Calculations on C12H10CuN4O4 in P21/c with r2SCAN+rVV10 yield a distance to the convex hull of 466 meV atom⁻¹, an energy of cohesion of 4.87 eV per atom and a ρ of 1.88 g/cm3.
Calculations on Mg₂Rh₉Ir in P4/mmm, tetragonal with DFT-r2SCAN yield a ⟨V_Bader⟩(Mg) of 4.9 Å^3, a ⟨V_Bader⟩(Rh) of 16.0 Å^3 and a ⟨V_Bader⟩(Ir) of 15.0 Å^3.
With DFT-r2SCAN, we obtain for La3CuZn2 in P4/mmm a ⟨V_Bader⟩(La) of 25.2 Å^3, a ⟨V_Bader⟩(Cu) of 25.3 Å^3 and a ⟨V_Bader⟩(Zn) of 26.7 Å^3.
Calculations on CaMgGeCl₆ in P4₂nm, tetragonal with r2SCAN+rVV10 yield a DOS effective mass md* of the conduction band of 7.4 m_e, an effective density of states in the conduction band at room temperature of 5.1e+20 per cm³, a spacing of the two lowest CBs of 0.00 eV, a mh of 1.8 m_e, a valence band DOS mass of 7.9 m_e and an effective valence band density of states (300 K) of 5.6e+20 per cm³.
Calculations on RbLaHgS₃ in Cmcm, orthorhombic with r2SCAN+rVV10 shifted to the HSE06 gap yield a photon energy at which the direct absorption coefficient reaches 1 μm⁻¹ of 2.87 eV, a computed absorption onset energy minus bandgap of 0.08 eV, a photon energy at which the direct absorption coefficient reaches 10 μm⁻¹ of 3.70 eV, a coefficient of direct absorption for 589 nm light of 0.00 per μm and an ideal PCE at 0.5 μm absorber thickness (direct transitions only) of 6.1 %.
With DFT-HSE06, we obtain for GdSBr in P2₁/c, monoclinic a computed band-gap energy of 3.56 eV.
With DFT-r2SCAN, we obtain for ZrTiCu in I4mm, tetragonal an electronic density of states at the Fermi level N(EF) of 0.49 per eV per atom.
Calculations on CaRuIn₄ in Cmcm, orthorhombic with DFT-r2SCAN yield a real part ε1 of the complex permittivity for 633 nm light of -7.2 and an imaginary part of the relative permittivity at 633 nm of 18.
With DFT-r2SCAN, we obtain for K2Na3AuO4 in C2/m a distance to the convex hull of 4 meV atom⁻¹, an energy of cohesion of 3.20 eV per atom, a ρ of 4.10 g/cm3 and a ΔEf with SOC of -1.241 eV per atom.
Calculations on SrPd in Pnma with DFT-r2SCAN yield an ε″ (interband, 3 eV) of 7.6 and an ε″ (interband, 5 eV) of 4.0.
With DFT-r2SCAN, we obtain for Mg2TcN3 in P-1 a computed minimum direct band gap of 1.01 eV.
With r2SCAN+rVV10 shifted to the HSE06 gap, we obtain for BiMnSe₂Br in Pnma, orthorhombic an index of refraction along a at a wavelength of 589 nm of 3.25, a refractive index n along [010] at λ = 589 nm of 3.65 and a refractive index along the c axis at 589 nm of 3.47.